| Formula | Case | Method | Remark | Result |
|---|---|---|---|---|
| gaseous Ir(NMe2)⁻ | doublet, anion of: (dimethylamido)iridium | PBE0-D3(BJ)//ωB97X-D3(BJ) | - | electronic energy of the quartet relative to the doublet 0.20 eV |
| gas-phase reaction Sc(OiPr)3 → ScH(OiPr)2 + Me2CO | - | ωB97M-V//PBE0-D3(BJ) | not checked against measurements; the saddle lies below the separated products; a lower saddle may have been missed | activation enthalpy at 298 K (one step) 115.9 kJ/mol; Gibbs energy of activation at 298 K and 1 bar (one step) 122 kJ/mol; Gibbs energy of activation at 500 K and 1 bar (one step) 127 kJ/mol; Gibbs energy of activation at 700 K and 1 bar (one step) 130 kJ/mol |